| formula | symmetry | case | functional | spin population summed over all Ge atoms [electrons] | spin population summed over all Hg atoms [electrons] | spin population summed over all O atoms [electrons] |
|---|---|---|---|---|---|---|
| rutile GeO2 | P42/mnm | Hg on Ge's site, charge +1, spin 1/2, about D2h symmetry | r2SCAN on HSE06 geometries | 0.01 | 0.24 | 0.75 |